We ran B3PW91 on Ge1 O2 Sr2 Te2 (C2/m, No. 12) (at a pressure of 3 GPa) and found that its calculated direct band gap is 1.923 eV. When Se4 Te1 Zr1 (C2/m, No. 12) (+1.5% biaxial strain parallel to (100)) is calculated with rev-vdW-DF2, the conduction-band effective mass is 0.11 m_e.